Relaxed structures from a DFT study of P substituting for Si at the coincidence interface of tetragonal MoSi2(110) with O-terminated α-quartz SiO2(0001)

They can include metastable forms and reference structures, such as a clean host or a free molecule. Learned potentials proposed many of the starting structures, and made any amorphous part.

A periodic cell (Mo47O84PSi128), relaxed in r2SCAN with the first 48 atoms held:
260
Lattice="13.5521 0 0 6.7438 11.755 0 -0.2335 0.089 22.9267" pbc="T T T"
Si 16.516 5.208 0.252
Si 14.206 8.975 0.281
Si 16.353 10.419 0.336
Si 7.395 2.476 0.444
Si 11.933 5.32 0.374
Si 7.378 5.059 0.493
Si 9.69 6.48 0.521
Si 7.354 10.395 0.459
Si 11.919 10.469 0.474
Mo 9.691 11.632 0.635
Si 2.939 2.711 0.666
Mo 9.672 3.852 0.741
Mo 14.16 3.919 0.703
Mo 7.372 7.801 0.739
Mo 16.52 7.82 0.676
Mo 18.681 11.581 0.721
Si 5.207 1.284 0.845
Mo 5.17 3.839 0.82
Si 14.221 6.475 0.783
Mo 11.906 7.844 0.814
Mo 14.148 11.671 0.774
Si 9.551 1.259 0.918
Si 5.196 6.381 0.853
Si 9.777 9.135 0.862
Si 18.684 9.075 0.961
Si 13.561 1.619 1.105
Si 11.735 5.017 20.385
Si 16.52 6.663 20.63
Si 7.005 3.799 20.745
Si 12.997 10.16 20.708
Si 10.858 0.272 20.845
Si 2.146 1.629 20.866
O 11.549 3.495 20.899
Si 7.978 8.313 20.953
O 2.802 5.294 21.49
O 13.618 8.91 21.526
O 2.365 0.235 21.636
O 16.378 7.924 21.607
O 7.434 2.557 21.688
O 6.739 5.064 21.739
O 11.591 6.006 21.662
O 17.234 10.795 21.851
O 12.468 11.173 21.883
O 11.331 1.356 22
O 8.478 7.139 22.009
O 7.2 9.367 21.969
O 1.94 2.75 22.056
Si 11.523 3.014 22.494
Si 4.027 0.563 2.943
Mo 1.799 1.885 2.886
Si 8.573 3.205 2.908
Si 13.049 3.309 2.924
Si 6.301 4.483 2.928
Si 10.805 4.504 2.854
Si 15.309 4.532 2.894
Mo 8.553 5.829 2.939
Si 10.819 7.133 2.939
Si 15.354 7.149 2.923
Si 8.512 8.411 2.935
Si 13.059 8.455 2.914
Si 8.549 11.037 2.89
Si 13.068 11.021 2.903
Si 17.547 11.033 2.886
Si 8.531 0.553 3.006
Mo 6.286 1.894 3.012
Mo 10.832 1.872 2.984
Si 4.047 3.231 2.965
Mo 4.035 5.831 3.014
Mo 13.073 5.843 2.961
Si 6.309 7.117 2.978
Si 17.534 8.422 3.021
Mo 6.295 9.726 3.016
Mo 10.784 9.746 3.02
Mo 15.325 9.729 3.009
Si 13.07 0.472 3.065
Si 5.183 1.247 5.191
Si 0.668 1.259 5.21
Si 9.711 1.257 5.2
Si 2.89 2.55 5.182
Si 7.43 2.553 5.224
Si 11.936 2.558 5.205
Mo 14.202 3.846 5.196
Mo 5.159 3.86 5.232
Mo 9.688 3.859 5.203
Si 7.438 5.164 5.192
Si 11.938 5.171 5.201
Si 16.448 5.173 5.233
Si 5.142 6.462 5.218
Si 9.659 6.452 5.177
Si 14.176 6.469 5.182
Mo 7.416 7.769 5.239
Mo 11.93 7.773 5.22
Si 5.161 9.084 5.243
Si 9.674 9.085 5.201
Si 14.199 9.096 5.197
Si 7.403 10.366 5.242
Si 11.924 10.384 5.225
Si 16.429 10.377 5.211
Mo 9.643 11.715 5.211
Mo 14.174 11.699 5.235
Mo 18.697 11.688 5.234
Mo 16.447 7.77 5.253
Si 4.023 0.581 7.431
Mo 10.809 1.923 7.447
Si 10.805 7.113 7.444
Si 8.566 0.613 7.463
Si 13.047 0.609 7.454
Mo 1.745 1.888 7.478
Mo 6.294 1.896 7.469
Si 4.046 3.219 7.467
Si 8.575 3.21 7.502
Si 13.044 3.211 7.496
Si 6.288 4.505 7.488
Si 10.808 4.487 7.52
Si 15.312 4.495 7.538
Mo 4.011 5.82 7.489
Mo 8.552 5.791 7.475
Mo 13.071 5.81 7.474
Si 6.288 7.118 7.501
Si 15.318 7.145 7.454
Si 8.545 8.402 7.489
Si 13.055 8.438 7.478
Mo 6.275 9.713 7.5
Mo 10.783 9.735 7.463
Mo 15.309 9.758 7.486
Si 8.507 11.013 7.472
Si 13.047 11.053 7.5
Si 17.58 11.051 7.504
Si 17.606 8.463 7.551
P 14.128 1.271 9.644
Mo 5.145 3.859 9.628
Mo 9.523 11.709 9.641
Mo 18.732 11.707 9.647
Si 5.12 1.271 9.658
Si 9.802 1.272 9.717
Si 2.944 2.479 9.653
Si 7.37 2.574 9.741
Si 7.469 5.094 9.732
Si 12.048 5.078 9.743
Si 9.727 6.427 9.683
Si 5.155 6.49 9.73
Si 14.183 6.468 9.696
Mo 7.472 7.699 9.724
Mo 11.956 7.762 9.66
Mo 16.435 7.855 9.701
Si 9.731 9.033 9.731
Si 11.83 10.386 9.75
Mo 14.13 11.746 9.695
Mo 9.739 3.849 9.77
Mo 14.265 3.757 9.755
Si 2.934 5.279 9.814
Si 14.188 9.156 9.775
Si 7.386 10.263 9.798
Si 16.413 10.491 9.751
Mo 18.67 9.153 10.206
Mo 11.934 2.522 10.798
Si 2.218 4.04 11.781
Si 6.783 0.551 11.929
O 10.107 3.657 11.931
Si 7.668 6.712 11.918
Si 16.672 8.74 11.934
Si 8.92 11.378 11.924
Si 12.315 7.583 11.982
O 3.619 3.27 12.306
O 5.439 1.273 12.542
O 18.274 8.785 12.53
O 12.508 2.011 12.599
O 8.793 5.843 12.713
O 0.857 0.061 12.762
O 13.606 6.967 12.759
O 9.63 10.223 12.802
O 6.373 6.677 12.945
O 15.808 9.657 12.946
O 15.336 4.925 13.089
O 7.702 0.245 13.234
Si 9.478 4.429 13.208
O 11.367 8.151 13.171
Si 4.542 2.392 13.325
Si 13.386 1.054 13.56
Si 5.57 7.903 13.638
Si 14.385 6.015 13.818
Si 10.468 9.319 13.83
O 8.28 3.611 14.006
Si 15.252 10.793 13.958
O 5.599 3.353 14.079
O 3.505 1.62 14.304
O 10.65 4.824 14.265
O 6.687 8.857 14.318
O 12.379 0.146 14.454
O 14.383 1.891 14.546
O 11.494 10.318 14.573
O 13.266 5.263 14.692
O 15.362 6.96 14.703
O 4.471 7.318 14.652
O 9.374 8.578 14.746
O 16.498 11.436 14.718
O 14.178 10.074 14.919
Si 6.957 3.545 14.96
Si 2.254 1.86 15.324
Si 11.797 5.116 15.362
Si 7.901 8.723 15.396
Si 17.881 11.767 15.476
Si 16.715 7.1 15.586
Si 12.73 10.257 15.62
O 6.768 4.928 15.782
O 7.04 2.304 16.008
O 2.449 3.301 16.001
O 11.453 6.497 16.147
O 10.904 1.409 16.244
O 7.652 7.392 16.239
O 7.899 10.045 16.297
O 2.315 0.668 16.418
O 11.903 3.875 16.39
O 3.389 5.746 16.426
O 12.697 11.647 16.422
O 16.571 8.399 16.537
O 12.509 8.96 16.527
O 18.166 10.548 16.507
Si 7.284 5.976 16.896
Si 6.579 1.209 17.114
Si 2.714 4.442 17.105
Si 11.326 2.619 17.219
Si 11.967 7.604 17.21
Si 8.506 11.167 17.275
Si 17.363 9.491 17.445
O 8.634 5.371 17.541
O 14.835 4.863 17.728
O 7.924 0.756 17.905
O 10.004 3.12 18.01
O 6.112 6.281 17.97
O 13.238 7.013 18.002
O 5.41 1.791 18.075
O 10.717 8.059 18.146
O 12.479 2.065 18.212
O 3.746 3.873 18.199
O 9.709 10.541 18.169
O 7.264 11.651 18.176
O 4.913 8.701 18.337
O 16.254 10.327 18.292
Si 9.353 4.456 18.654
Si 14.174 5.934 18.75
Si 5.563 7.378 19.039
Si 15.341 11.494 18.966
Si 13.248 0.939 19.08
Si 4.542 2.76 19.052
Si 10.349 9.344 19.068
O 10.561 5.322 19.307
O 15.38 6.71 19.474
O 8.216 4.058 19.718
O 13.212 5.126 19.755
O 11.719 9.81 19.778
O 14.138 10.837 19.801
O 9.574 0.615 19.937
O 3.436 1.945 19.92
O 4.433 6.667 19.924
O 6.863 7.808 19.915
O 18.898 11.811 19.907
O 0.761 1.679 20.035
O 5.606 3.505 20.001
O 9.243 8.914 20.176

A periodic cell (Mo47O84PSi128), relaxed in r2SCAN with the first 48 atoms held:
260
Lattice="13.5521 0 0 6.7438 11.755 0 -0.2335 0.089 22.9267" pbc="T T T"
Si 16.516 5.208 0.252
Si 14.206 8.975 0.281
Si 16.353 10.419 0.336
Si 7.395 2.476 0.444
Si 11.933 5.32 0.374
Si 7.378 5.059 0.493
Si 9.69 6.48 0.521
Si 7.354 10.395 0.459
Si 11.919 10.469 0.474
Mo 9.691 11.632 0.635
Si 2.939 2.711 0.666
Mo 9.672 3.852 0.741
Mo 14.16 3.919 0.703
Mo 7.372 7.801 0.739
Mo 16.52 7.82 0.676
Mo 18.681 11.581 0.721
Si 5.207 1.284 0.845
Mo 5.17 3.839 0.82
Si 14.221 6.475 0.783
Mo 11.906 7.844 0.814
Mo 14.148 11.671 0.774
Si 9.551 1.259 0.918
Si 5.196 6.381 0.853
Si 9.777 9.135 0.862
Si 18.684 9.075 0.961
Si 13.561 1.619 1.105
Si 11.735 5.017 20.385
Si 16.52 6.663 20.63
Si 7.005 3.799 20.745
Si 12.997 10.16 20.708
Si 10.858 0.272 20.845
Si 2.146 1.629 20.866
O 11.549 3.495 20.899
Si 7.978 8.313 20.953
O 2.802 5.294 21.49
O 13.618 8.91 21.526
O 2.365 0.235 21.636
O 16.378 7.924 21.607
O 7.434 2.557 21.688
O 6.739 5.064 21.739
O 11.591 6.006 21.662
O 17.234 10.795 21.851
O 12.468 11.173 21.883
O 11.331 1.356 22
O 8.478 7.139 22.009
O 7.2 9.367 21.969
O 1.94 2.75 22.056
Si 11.523 3.014 22.494
Si 4.029 0.562 2.943
Mo 1.8 1.883 2.885
Si 8.575 3.203 2.907
Si 13.05 3.306 2.926
Si 6.302 4.481 2.926
Si 10.806 4.502 2.854
Si 15.311 4.529 2.895
Mo 8.555 5.827 2.939
Si 10.821 7.131 2.939
Si 15.356 7.148 2.922
Si 8.514 8.411 2.934
Si 13.062 8.454 2.913
Si 8.55 11.036 2.891
Si 13.071 11.02 2.903
Si 17.549 11.033 2.888
Si 8.534 0.552 3.008
Mo 6.289 1.892 3.011
Mo 10.834 1.871 2.989
Si 4.048 3.229 2.964
Mo 4.037 5.83 3.011
Mo 13.074 5.84 2.959
Si 6.311 7.117 2.975
Si 17.536 8.422 3.02
Mo 6.296 9.726 3.018
Mo 10.787 9.745 3.019
Mo 15.327 9.729 3.008
Si 13.07 0.471 3.068
Si 5.188 1.245 5.188
Si 0.67 1.255 5.213
Si 9.716 1.258 5.208
Si 2.892 2.545 5.188
Si 7.436 2.55 5.225
Si 11.941 2.555 5.216
Mo 14.202 3.845 5.193
Mo 5.167 3.859 5.227
Mo 9.689 3.86 5.209
Si 7.439 5.161 5.177
Si 11.944 5.168 5.2
Si 16.452 5.17 5.225
Si 9.662 6.449 5.176
Si 5.147 6.464 5.212
Si 14.181 6.466 5.179
Mo 7.422 7.761 5.238
Mo 11.936 7.769 5.214
Mo 16.45 7.77 5.249
Si 5.165 9.082 5.243
Si 9.68 9.083 5.199
Si 14.202 9.092 5.197
Si 7.408 10.365 5.248
Si 11.929 10.381 5.226
Si 16.432 10.374 5.214
Mo 9.649 11.707 5.208
Mo 14.181 11.696 5.237
Mo 18.702 11.689 5.245
Si 4.034 0.574 7.425
Si 10.806 7.107 7.425
Si 15.325 7.138 7.444
Si 8.571 0.607 7.469
Si 13.053 0.601 7.477
Mo 1.77 1.9 7.454
Mo 6.307 1.898 7.466
Mo 10.812 1.929 7.469
Si 4.048 3.212 7.456
Si 8.58 3.213 7.511
Si 13.065 3.195 7.531
Si 6.29 4.502 7.477
Si 10.829 4.482 7.506
Si 15.323 4.495 7.521
Mo 4.023 5.823 7.47
Mo 8.574 5.797 7.505
Mo 13.079 5.807 7.473
Si 6.294 7.121 7.499
Si 8.546 8.419 7.475
Si 13.052 8.427 7.486
Mo 6.28 9.707 7.494
Mo 10.791 9.72 7.458
Mo 15.31 9.747 7.49
Si 8.511 11.024 7.487
Si 13.052 11.048 7.502
Si 17.582 11.046 7.509
Si 17.61 8.459 7.558
Si 5.116 1.256 9.641
Si 2.923 2.447 9.649
Mo 5.131 3.851 9.61
Mo 9.582 11.67 9.64
Si 9.784 1.291 9.735
Si 14.133 1.255 9.678
Si 7.361 2.559 9.747
Si 7.402 5.07 9.735
Si 12.086 5.051 9.743
P 9.678 6.423 9.659
Si 5.132 6.481 9.729
Si 14.183 6.472 9.702
Mo 7.498 7.686 9.714
Mo 11.919 7.724 9.655
Mo 16.437 7.829 9.702
Mo 14.128 11.735 9.701
Mo 18.692 11.685 9.659
Mo 14.307 3.806 9.786
Mo 9.731 3.911 9.769
Si 2.953 5.237 9.752
Si 9.723 9.076 9.753
Si 14.181 9.139 9.772
Si 7.36 10.313 9.779
Si 11.844 10.37 9.753
Si 16.412 10.47 9.752
Mo 5.119 9.143 10.278
Mo 11.928 2.508 10.793
Si 6.753 0.552 11.925
O 10.057 3.702 11.923
Si 15.626 3.956 11.859
Si 7.631 6.72 11.925
Si 16.642 8.743 11.932
Si 8.929 11.384 11.905
Si 12.275 7.57 11.976
O 3.527 3.255 12.325
O 5.409 1.299 12.514
O 18.253 8.811 12.538
O 12.489 2.009 12.595
O 0.853 0.076 12.731
O 8.745 5.866 12.742
O 13.584 6.985 12.756
O 9.609 10.242 12.827
O 6.32 6.684 12.931
O 15.773 9.662 12.94
O 15.308 4.943 13.117
O 7.647 0.239 13.245
Si 9.433 4.446 13.213
O 11.334 8.148 13.165
Si 4.504 2.394 13.32
Si 13.38 1.05 13.546
Si 5.545 7.916 13.642
Si 14.347 6.041 13.83
Si 10.462 9.333 13.834
O 8.239 3.612 14.001
Si 15.234 10.802 13.956
O 5.557 3.365 14.065
O 3.497 1.601 14.311
O 10.607 4.823 14.276
O 6.683 8.853 14.312
O 12.383 0.142 14.451
O 14.379 1.897 14.524
O 11.518 10.322 14.55
O 13.224 5.281 14.689
O 15.328 6.978 14.717
O 4.439 7.344 14.656
O 16.496 11.462 14.676
O 9.377 8.609 14.775
Si 6.918 3.53 14.954
O 14.195 10.085 14.955
Si 2.239 1.835 15.323
Si 11.762 5.109 15.365
Si 7.89 8.708 15.399
Si 17.873 11.759 15.46
Si 16.689 7.096 15.591
Si 12.729 10.246 15.625
O 6.73 4.892 15.807
O 7.002 2.267 15.976
O 2.434 3.263 16.027
O 11.418 6.475 16.172
O 7.648 7.346 16.192
O 10.902 1.385 16.256
O 7.852 9.997 16.345
O 2.284 0.62 16.386
O 11.893 3.854 16.373
O 3.373 5.72 16.391
O 12.488 8.932 16.501
O 18.139 10.519 16.471
O 12.675 11.616 16.459
O 16.548 8.371 16.573
Si 7.271 5.957 16.893
Si 6.561 1.196 17.113
Si 2.705 4.43 17.103
Si 11.32 2.606 17.218
Si 11.953 7.591 17.214
Si 8.485 11.14 17.28
Si 17.35 9.484 17.445
O 8.623 5.359 17.54
O 14.83 4.863 17.725
O 7.914 0.764 17.905
O 9.999 3.114 18.007
O 6.107 6.294 17.965
O 13.234 7.011 17.998
O 5.398 1.796 18.07
O 12.477 2.067 18.214
O 3.743 3.884 18.202
O 10.715 8.056 18.157
O 9.702 10.534 18.167
O 7.259 11.652 18.184
O 4.911 8.713 18.341
O 16.252 10.338 18.286
Si 9.352 4.451 18.653
Si 14.172 5.935 18.749
Si 5.561 7.386 19.038
Si 15.337 11.502 18.965
Si 13.245 0.943 19.084
Si 4.538 2.766 19.052
Si 10.348 9.344 19.072
O 10.562 5.316 19.303
O 15.38 6.709 19.473
O 8.219 4.056 19.722
O 13.212 5.127 19.756
O 11.719 9.815 19.776
O 14.137 10.838 19.801
O 9.574 0.618 19.937
O 3.434 1.949 19.919
O 4.433 6.672 19.923
O 6.865 7.811 19.912
O 18.897 11.811 19.908
O 0.76 1.683 20.038
O 5.607 3.506 19.998
O 9.245 8.917 20.183

A periodic cell (Mo47O84PSi128), relaxed in r2SCAN with the first 48 atoms held:
260
Lattice="13.5521 0 0 6.7438 11.755 0 -0.2335 0.089 22.9267" pbc="T T T"
Si 16.516 5.208 0.252
Si 14.206 8.975 0.281
Si 16.353 10.419 0.336
Si 7.395 2.476 0.444
Si 11.933 5.32 0.374
Si 7.378 5.059 0.493
Si 9.69 6.48 0.521
Si 7.354 10.395 0.459
Si 11.919 10.469 0.474
Mo 9.691 11.632 0.635
Si 2.939 2.711 0.666
Mo 9.672 3.852 0.741
Mo 14.16 3.919 0.703
Mo 7.372 7.801 0.739
Mo 16.52 7.82 0.676
Mo 18.681 11.581 0.721
Si 5.207 1.284 0.845
Mo 5.17 3.839 0.82
Si 14.221 6.475 0.783
Mo 11.906 7.844 0.814
Mo 14.148 11.671 0.774
Si 9.551 1.259 0.918
Si 5.196 6.381 0.853
Si 9.777 9.135 0.862
Si 18.684 9.075 0.961
Si 13.561 1.619 1.105
Si 11.735 5.017 20.385
Si 16.52 6.663 20.63
Si 7.005 3.799 20.745
Si 12.997 10.16 20.708
Si 10.858 0.272 20.845
Si 2.146 1.629 20.866
O 11.549 3.495 20.899
Si 7.978 8.313 20.953
O 2.802 5.294 21.49
O 13.618 8.91 21.526
O 2.365 0.235 21.636
O 16.378 7.924 21.607
O 7.434 2.557 21.688
O 6.739 5.064 21.739
O 11.591 6.006 21.662
O 17.234 10.795 21.851
O 12.468 11.173 21.883
O 11.331 1.356 22
O 8.478 7.139 22.009
O 7.2 9.367 21.969
O 1.94 2.75 22.056
Si 11.523 3.014 22.494
Si 4.026 0.564 2.943
Mo 1.798 1.885 2.887
Si 8.572 3.206 2.909
Si 13.047 3.308 2.924
Si 6.3 4.483 2.929
Si 10.803 4.503 2.856
Si 15.309 4.53 2.898
Mo 8.552 5.829 2.939
Si 10.817 7.132 2.94
Si 15.353 7.148 2.923
Si 8.511 8.411 2.936
Si 13.058 8.454 2.915
Si 8.547 11.036 2.89
Si 13.067 11.021 2.902
Si 17.545 11.033 2.885
Si 8.53 0.553 3.005
Mo 6.286 1.893 3.01
Mo 10.831 1.872 2.985
Si 4.045 3.231 2.966
Mo 4.034 5.832 3.013
Mo 13.072 5.842 2.962
Si 6.307 7.116 2.98
Si 17.534 8.421 3.022
Mo 6.293 9.726 3.017
Mo 10.783 9.746 3.02
Mo 15.323 9.728 3.008
Si 13.067 0.471 3.064
Si 5.183 1.25 5.185
Si 0.663 1.257 5.198
Si 9.71 1.257 5.2
Si 2.886 2.548 5.194
Si 7.429 2.554 5.223
Si 11.936 2.56 5.213
Mo 14.199 3.844 5.198
Mo 5.16 3.862 5.228
Mo 9.685 3.86 5.203
Si 7.435 5.165 5.196
Si 11.936 5.169 5.205
Si 16.449 5.172 5.233
Si 5.141 6.461 5.222
Si 9.656 6.452 5.18
Si 14.173 6.468 5.184
Mo 7.415 7.768 5.24
Mo 11.927 7.772 5.22
Si 5.161 9.084 5.242
Si 9.672 9.085 5.204
Si 14.197 9.094 5.196
Si 7.405 10.366 5.247
Si 11.924 10.383 5.223
Si 16.427 10.376 5.21
Mo 9.64 11.713 5.209
Mo 14.174 11.699 5.23
Mo 18.699 11.689 5.237
Mo 16.446 7.768 5.254
Si 4.04 0.575 7.411
Mo 10.803 1.921 7.445
Si 10.798 7.114 7.448
Si 8.566 0.61 7.461
Si 13.044 0.603 7.462
Mo 1.78 1.911 7.479
Mo 6.295 1.897 7.461
Si 4.042 3.214 7.455
Si 8.571 3.209 7.503
Si 13.042 3.195 7.538
Si 6.28 4.499 7.5
Si 10.802 4.484 7.523
Si 15.306 4.512 7.522
Mo 4.009 5.818 7.497
Mo 8.544 5.792 7.484
Mo 13.064 5.81 7.475
Si 6.285 7.12 7.504
Si 15.314 7.148 7.458
Si 8.54 8.406 7.492
Si 13.051 8.435 7.478
Mo 6.276 9.713 7.498
Mo 10.781 9.734 7.464
Mo 15.305 9.754 7.476
Si 8.511 11.029 7.49
Si 13.047 11.05 7.497
Si 17.571 11.05 7.497
Si 17.606 8.466 7.55
Si 5.138 1.24 9.648
P 2.859 2.441 9.633
Mo 5.104 3.813 9.634
Mo 9.573 11.733 9.64
Mo 18.683 11.673 9.646
Si 14.081 1.228 9.669
Si 9.79 1.282 9.724
Si 7.361 2.566 9.732
Mo 14.254 3.778 9.735
Si 7.443 5.09 9.741
Si 12.027 5.077 9.744
Si 9.719 6.43 9.688
Si 5.153 6.477 9.732
Si 14.175 6.452 9.694
Mo 7.459 7.717 9.731
Mo 11.953 7.761 9.661
Mo 16.439 7.862 9.703
Si 9.728 9.04 9.739
Si 11.842 10.375 9.748
Si 16.398 10.486 9.747
Mo 14.134 11.736 9.689
Mo 9.723 3.853 9.778
Si 16.472 5.327 9.837
Si 14.188 9.149 9.77
Si 7.367 10.329 9.778
Mo 5.119 9.137 10.215
Mo 11.96 2.517 10.789
Si 2.302 4.096 11.76
Si 6.801 0.552 11.926
O 10.078 3.683 11.934
Si 7.662 6.722 11.921
Si 16.67 8.743 11.935
Si 8.952 11.377 11.912
Si 12.323 7.578 11.984
O 3.693 3.304 12.274
O 18.273 8.784 12.53
O 5.468 1.276 12.556
O 12.517 2.006 12.588
O 0.886 0.075 12.748
O 8.792 5.875 12.729
O 13.617 6.958 12.754
O 9.631 10.209 12.8
O 6.362 6.672 12.941
O 15.81 9.652 12.953
O 15.366 4.931 13.087
O 7.733 0.255 13.223
Si 9.474 4.455 13.215
O 11.382 8.149 13.176
Si 4.567 2.405 13.317
Si 13.401 1.051 13.551
Si 5.57 7.9 13.639
Si 14.4 6.01 13.813
Si 10.473 9.313 13.832
O 8.287 3.636 14.023
Si 15.262 10.797 13.959
O 5.61 3.359 14.095
O 3.499 1.646 14.274
O 10.66 4.843 14.261
O 6.692 8.85 14.316
O 12.391 0.137 14.439
O 14.382 1.891 14.549
O 11.491 10.318 14.577
O 13.28 5.253 14.685
O 15.364 6.963 14.705
O 4.471 7.32 14.655
O 9.379 8.571 14.748
O 16.511 11.432 14.722
O 14.178 10.089 14.914
Si 6.964 3.563 14.974
Si 2.26 1.87 15.314
Si 11.81 5.126 15.356
Si 7.906 8.729 15.396
Si 17.898 11.768 15.47
Si 16.715 7.105 15.589
Si 12.732 10.27 15.619
O 6.766 4.949 15.786
O 7.053 2.326 16.027
O 2.452 3.309 15.998
O 11.477 6.514 16.135
O 10.927 1.416 16.23
O 7.653 7.412 16.261
O 7.906 10.063 16.279
O 2.336 0.676 16.406
O 11.905 3.89 16.391
O 3.389 5.754 16.433
O 12.698 11.667 16.409
O 16.575 8.409 16.535
O 12.52 8.979 16.538
O 18.179 10.554 16.51
Si 7.285 5.99 16.904
Si 6.581 1.221 17.117
Si 2.713 4.447 17.106
Si 11.33 2.627 17.213
Si 11.977 7.617 17.209
Si 8.512 11.18 17.265
Si 17.368 9.499 17.444
O 8.634 5.379 17.544
O 14.832 4.867 17.725
O 7.921 0.759 17.909
O 10.001 3.122 17.998
O 6.109 6.285 17.975
O 13.241 7.023 18.008
O 5.407 1.796 18.076
O 10.72 8.065 18.139
O 12.477 2.076 18.216
O 3.741 3.877 18.202
O 9.706 10.545 18.167
O 7.268 11.669 18.16
O 4.912 8.707 18.342
O 16.258 10.336 18.289
Si 9.353 4.455 18.651
Si 14.173 5.937 18.75
Si 5.561 7.382 19.042
Si 15.341 11.496 18.968
Si 13.247 0.945 19.076
Si 4.54 2.764 19.054
Si 10.348 9.347 19.065
O 10.561 5.318 19.307
O 15.382 6.71 19.474
O 8.216 4.054 19.716
O 13.212 5.128 19.754
O 11.717 9.813 19.778
O 14.14 10.834 19.802
O 9.572 0.617 19.941
O 3.436 1.946 19.921
O 4.434 6.669 19.927
O 6.862 7.81 19.917
O 18.897 11.815 19.902
O 0.761 1.678 20.036
O 5.604 3.507 20.003
O 9.243 8.913 20.173
